DFT results

compound	space group	functional	density of states within about 0.2 eV of the Fermi energy [states/eV per atom]
ScZrZnCd	#139	HSE06	0.619